First-principles data

- Li2GeSe3 (space group Cc): TM (remark: doubtful: it includes the strain energy of another functional's geometry) ΔH_f -0.81 eV/atom
- Zr3In (space group Pm-3n): HSE06 (remark: doubtful: it includes the strain energy of another functional's geometry) ΔH_f -0.25 eV/atom
- In2O (indium suboxide), 2D slab: r2SCAN+D4 (remark: doubtful: it includes the strain energy of another functional's geometry) ΔH_f -0.73 eV/atom
- Ca2PN3 (space group Cmc21): PBEsol ΔH_f -1.19 eV/atom
- TiPtPdAu (space group I-4m2): SevenNet-l3i5 (machine-learned potential) ΔH_f -0.66 eV/atom
- Nb2CoIrSi2 (space group P-4m2), m/n superlattice, m = 1, n = 1: MS-B86bl ΔH_f -0.65 eV/atom
- ZrTiSe4 (space group C2/m): r2SCAN+D3(BJ) ΔH_f -1.42 eV/atom
- fluorite-type copper dialuminide: r2SCAN ΔH_f -0.21 eV/atom; vs measured: CuAl2 (I4/mcm): formation enthalpy = -9.75 kcal/mol, or -0.141 eV/atom (298 K)
- Zr2Co2Pd (space group Immm): PBEsol ΔH_f -0.43 eV/atom
- YAgGe (space group P63/mmc): r2SCAN ΔH_f -0.66 eV/atom
- PdAuNiSn2 (space group P3m1): PET-OMat-S (machine-learned potential) ΔH_f -0.25 eV/atom
- Sr2H2O2ClBr (space group P3m1): SCAN ΔH_f -2.32 eV/atom
- MnCdSe2 (space group P-6m2), m/n superlattice, m = 4, n = 4: MACE-MPA-0 (machine-learned potential) (remark: not the ground state) ΔH_f -0.43 eV/atom
- TiW2Mn (space group P4/nmm): r2SCAN (remark: doubtful: it includes the strain energy of another functional's geometry) ΔH_f -0.01 eV/atom
- MnAlB (space group C2/m): r2SCAN-L (remark: doubtful: it includes the strain energy of another functional's geometry) ΔH_f -0.30 eV/atom
- Ru2CuAl2 (space group I4mm): PET-OMat-S (machine-learned potential) ΔH_f -0.35 eV/atom
- Co4Mn2GaSi (space group P4/nmm), m/n superlattice, m = 2, n = 2: PET-OMat-S (machine-learned potential) ΔH_f -0.36 eV/atom
- HfSeTe (space group P-3m1): BEEF-vdW ΔH_f -1.06 eV/atom
- SrAgBiS3 (space group P21/m): HSE06 ΔH_f -0.91 eV/atom
- Cs3Cu2I (space group P4/mmm): WC (remark: doubtful: it includes the strain energy of another functional's geometry) ΔH_f -0.24 eV/atom
- Pd2NiPtSi2 (space group P21/m), m/n superlattice, m = 2, n = 2: r2SCAN ΔH_f -0.66 eV/atom
- Co6NiPt (space group P4/mmm), m/n superlattice, m = 1, n = 1: PBEsol ΔH_f 0.02 eV/atom
- ZrTiTa2Co2 (space group Cmmm), m/n superlattice, m = 1, n = 1: r2SCAN ΔH_f -0.17 eV/atom
- YGaSi2 (space group P4/mmm): r2SCAN ΔH_f -0.28 eV/atom